Calculated properties

* monoclinic hafnium dioxide (P21/c), complex formed by copper at an interstitial site and calcium replacing hafnium (Cu_i–Ca_Hf), charge +2, spin 1/2, about C1 symmetry, nucleus: O with 2 Hf at 2.07 to 2.10 Å, 1 O at 2.30 Å and 1 Ca at 2.37 Å, with the most spin: r2SCAN on HSE06 geometries (remark: in a test radical the isotropic part was over 25% off the all-electron value) isotropic ¹⁷O hyperfine coupling a -80.8 MHz, axial ¹⁷O hyperfine coupling b (A∥ = a + 2b) -78.6 MHz
* ZrSiO4 (I41/amd), vacancy of Si, charge 0, spin 1, about C1 symmetry, nucleus: O with 1 O at 1.20 Å and 2 Zr at 2.46 to 2.68 Å, 1.2 Å from the atom with the most spin: PBEsol on HSE06 geometries (remark: a lower, rearranged state exists; the state is in doubt) isotropic ¹⁷O hyperfine coupling a -12.7 MHz, axial ¹⁷O hyperfine coupling b (A∥ = a + 2b) 34.2 MHz, quadrupole coupling eQVzz/h of ¹⁷O -9.94 MHz, net spin on the atom (in its Voronoi cell) 0.774 electrons
* HfZrO4 (Pc), Al on Hf's site next to Ti on Hf's site, polar orthorhombic phase, Hf and Zr in alternate (001) planes, charge 0, spin 1/2, about C1 symmetry, nucleus: O with 1 Ti at 1.84 Å, 1 Zr at 2.26 Å and 1 Hf at 2.37 Å, 2.77 Å from the atom with the most spin: PBEsol on HSE06 geometries (remark: a lower, rearranged state exists) isotropic ¹⁷O hyperfine coupling a -5.07 MHz, axial ¹⁷O hyperfine coupling b (A∥ = a + 2b) -7.49 MHz, quadrupole coupling eQVzz/h of ¹⁷O 1.54 MHz, net spin on the atom (in its Voronoi cell) 0.047 electrons
* monoclinic zirconium oxide, complex formed by niobium replacing zirconium and carbon replacing oxygen (Nb_Zr–C_O), charge -2, spin 1/2, on the O site with 4 Zr at a mean 2.21 Å, about C1 symmetry, nucleus: O with 3 Zr at 2.14 to 2.25 Å and 1 Nb at 2.20 Å, 2.2 Å from the atom with the most spin: DFT-HSE06 isotropic ¹⁷O hyperfine coupling a -2.01 MHz, axial ¹⁷O hyperfine coupling b (A∥ = a + 2b) -4.04 MHz, quadrupole coupling eQVzz/h of ¹⁷O -1.00 MHz, field-gradient asymmetry η 0.55, net spin on the atom (in its Voronoi cell) 0.035 electrons, net p spin on the atom (in its PAW sphere) 0.008 electrons
* α-quartz SiO2 (P3221), Hf on Si's site next to Hf on Si's site, charge +1, spin 1/2, about C1 symmetry, nucleus: O with 1 Si at 1.62 Å and 1 Hf at 1.93 Å, 2.47 Å from the atom with the most spin: DFT-HSE06 isotropic ¹⁷O hyperfine coupling a -20.5 MHz, axial ¹⁷O hyperfine coupling b (A∥ = a + 2b) -12.6 MHz, quadrupole coupling eQVzz/h of ¹⁷O -2.66 MHz, field-gradient asymmetry η 0.11, net spin on the atom (in its Voronoi cell) 0.070 electrons, net s spin on the atom (in its PAW sphere) 0.003 electrons
* hexagonal lanthanum(III) oxide, complex formed by nitrogen replacing oxygen and nitrogen replacing oxygen (N_O–N_O), charge +2, spin 1, on the O site with 6 La at a mean 2.73 Å and the O site with 4 La at a mean 2.39 Å, about Cs symmetry, nucleus: O with 6 La at 2.61 to 2.88 Å, 4.11 Å from the atom with the most spin, mean of 2 alike: DD-PBE0 on HSE06 geometries isotropic ¹⁷O hyperfine coupling a -0.85 MHz, axial ¹⁷O hyperfine coupling b (A∥ = a + 2b) -0.66 MHz, quadrupole coupling eQVzz/h of ¹⁷O 0.59 MHz, net spin on the atom (in its Voronoi cell) 0.009 electrons
* β-gallia, complex formed by an oxygen vacancy and beryllium replacing gallium (V_O–Be_Ga), charge 0, spin 1/2, on the Ga site with 4 O at a mean 1.84 Å and the O site with 3 Ga at a mean 1.91 Å, about Cs symmetry, nucleus: O with 3 Ga at 1.83 to 1.93 Å, 1.93 Å from the atom with the most spin, mean of 2 alike: DD-PBE0 on HSE06 geometries (remark: this charge is never the stable one) isotropic ¹⁷O hyperfine coupling a -57.6 MHz, axial ¹⁷O hyperfine coupling b (A∥ = a + 2b) -3.45 MHz, quadrupole coupling eQVzz/h of ¹⁷O 6.83 MHz, net spin on the atom (in its Voronoi cell) 0.034 electrons
* cubic indium sesquioxide, complex formed by zinc replacing indium and nitrogen replacing oxygen (Zn_In–N_O), charge +1, spin 1/2, on the In site with 6 O at a mean 2.19 Å, about C1 symmetry, nucleus: O with 4 In at 2.14 to 2.24 Å, 2.73 Å from the atom with the most spin: DFT-HSE06 isotropic ¹⁷O hyperfine coupling a -16.1 MHz, axial ¹⁷O hyperfine coupling b (A∥ = a + 2b) -6.00 MHz, quadrupole coupling eQVzz/h of ¹⁷O 1.71 MHz, field-gradient asymmetry η 0.22, net spin on the atom (in its Voronoi cell) 0.034 electrons, net s spin on the atom (in its PAW sphere) 0.002 electrons
* MgO (Fm-3m), Os on Mg's site, charge +1, spin 1/2, about D4h symmetry, nucleus: O with 1 Os at 2.07 Å and 5 Mg at 2.13 to 2.16 Å, 2.07 Å from the atom with the most spin, mean of 4 alike: DFT-HSE06 isotropic ¹⁷O hyperfine coupling a -2.85 MHz, axial ¹⁷O hyperfine coupling b (A∥ = a + 2b) -8.74 MHz, quadrupole coupling eQVzz/h of ¹⁷O -3.88 MHz, field-gradient asymmetry η 0.50, net spin on the atom (in its Voronoi cell) 0.053 electrons, net p spin on the atom (in its PAW sphere) 0.030 electrons
* θ-aluminium oxide (C2/m), magnesium replacing aluminum (Mg_Al), charge 0, spin 1/2, on the Al site with 6 O at a mean 1.93 Å, about C1 symmetry, nucleus: O with 3 Al at 1.77 to 1.89 Å, 3.08 Å from the atom with the most spin: r2SCAN on HSE06 geometries (remark: HSE06, which gave the structure, may spread the hole too far; in a test radical the isotropic part was over 25% off the all-electron value) isotropic ¹⁷O hyperfine coupling a -5.55 MHz, axial ¹⁷O hyperfine coupling b (A∥ = a + 2b) -6.32 MHz
* alpha-quartz germanium oxide (P3121), complex formed by hydrogen at an interstitial site and aluminum replacing germanium (H_i–Al_Ge), charge +1, spin 1/2, about C1 symmetry, nucleus: O with 1 Al at 1.69 Å and 1 Ge at 1.73 Å, 2.8 Å from the atom with the most spin: r2SCAN on HSE06 geometries (remark: HSE06, which gave the structure, may spread the hole too far; in a test radical the isotropic part was over 25% off the all-electron value) isotropic ¹⁷O hyperfine coupling a -7.93 MHz, axial ¹⁷O hyperfine coupling b (A∥ = a + 2b) -13.7 MHz
* sinoite (disilicon dinitride oxide), vanadium replacing silicon, charge -2, spin 3/2, about C1 symmetry, nucleus: O with 1 Si at 1.57 Å and 1 V at 1.92 Å, 1.92 Å from the atom with the most spin: PBEsol on HSE06 geometries isotropic ¹⁷O hyperfine coupling a 4.80 MHz, axial ¹⁷O hyperfine coupling b (A∥ = a + 2b) -1.15 MHz, quadrupole coupling eQVzz/h of ¹⁷O -2.26 MHz, net spin on the atom (in its Voronoi cell) 0.054 electrons
* wurtzite ZnO (P63mc), Mo on Zn's site, charge +3, spin 1/2, about Cs symmetry, nucleus: O with 1 Mo at 1.96 Å and 3 Zn at 2.09 to 2.13 Å, 1.96 Å from the atom with the most spin: r2SCAN on HSE06 geometries (remark: in a test radical the isotropic part was over 25% off the all-electron value) isotropic ¹⁷O hyperfine coupling a -7.97 MHz, axial ¹⁷O hyperfine coupling b (A∥ = a + 2b) -9.84 MHz
* tetragonal SrTiO3 (I4/mcm), Pd on Ti's site, charge -1, spin 1/2, about C1 symmetry, nucleus: O with 1 Ti at 1.93 Å, 1 Pd at 2.00 Å and 4 Sr at 2.65 to 2.83 Å, 2.0 Å from the atom with the most spin: DD-PBE0 on HSE06 geometries (remark: some of the distortion may be the host's own) isotropic ¹⁷O hyperfine coupling a -19.4 MHz, axial ¹⁷O hyperfine coupling b (A∥ = a + 2b) -3.90 MHz, quadrupole coupling eQVzz/h of ¹⁷O -5.81 MHz, net spin on the atom (in its Voronoi cell) 0.020 electrons
* cubic yttrium(III) oxide, antimony replacing yttrium (Sb_Y), charge -3, spin 1/2, on the Y site with 6 O at a mean 2.28 Å, about C2 symmetry, nucleus: O with 4 Y at 2.19 to 2.33 Å, 3.73 Å from the atom with the most spin, mean of 2 alike: DD-PBE0 on HSE06 geometries (remark: this charge is never the stable one) isotropic ¹⁷O hyperfine coupling a -15.7 MHz, axial ¹⁷O hyperfine coupling b (A∥ = a + 2b) -4.06 MHz, quadrupole coupling eQVzz/h of ¹⁷O -0.57 MHz, net spin on the atom (in its Voronoi cell) 0.048 electrons
* HfSiO4 (I41/amd), Al on Si's site next to N on O's site, charge +1, spin 1/2, about C1 symmetry, nucleus: O with 1 Si at 1.63 Å and 2 Hf at 2.16 to 2.29 Å, 2.65 Å from the atom with the most spin: r2SCAN on HSE06 geometries (remark: this charge is never the stable one; in a test radical the isotropic part was over 25% off the all-electron value) isotropic ¹⁷O hyperfine coupling a -4.95 MHz, axial ¹⁷O hyperfine coupling b (A∥ = a + 2b) -2.97 MHz
* rutile titania, ruthenium replacing titanium (Ru_Ti), charge +3, spin 1/2, about Cs symmetry, nucleus: O with 3 Ti at 1.88 to 1.99 Å, 5.45 Å from the atom with the most spin, mean of 4 alike: DD-PBE0 on HSE06 geometries isotropic ¹⁷O hyperfine coupling a -1.79 MHz, axial ¹⁷O hyperfine coupling b (A∥ = a + 2b) -0.20 MHz, quadrupole coupling eQVzz/h of ¹⁷O 1.49 MHz, net spin on the atom (in its Voronoi cell) 0.001 electrons
* rutile stannic oxide (P42/mnm), molybdenum replacing tin (Mo_Sn), charge 0, spin 1, about C2h symmetry, nucleus: O with 2 Sn at 2.05 to 2.06 Å and 1 Mo at 2.06 Å, 2.06 Å from the atom with the most spin, mean of 2 alike: r2SCAN on HSE06 geometries (remark: in a test radical the isotropic part was over 25% off the all-electron value) isotropic ¹⁷O hyperfine coupling a -2.70 MHz, axial ¹⁷O hyperfine coupling b (A∥ = a + 2b) -2.31 MHz
* InGaZnO4 (P2/m), Mg on Zn's site next to W on In's site, Ga and Zn ordered in rows, charge +2, spin 1/2, on the In site with 6 O at a mean 2.19 Å, about C1 symmetry, nucleus: O with 1 W at 2.01 Å, 1 Zn at 2.06 Å and 2 In at 2.22 to 2.24 Å, 2.01 Å from the atom with the most spin, the higher in isotropic coupling's size of 2 such: r2SCAN on HSE06 geometries (remark: sensitive to the k-mesh; in a test radical the isotropic part was over 25% off the all-electron value) isotropic ¹⁷O hyperfine coupling a -10.5 MHz, axial ¹⁷O hyperfine coupling b (A∥ = a + 2b) -4.60 MHz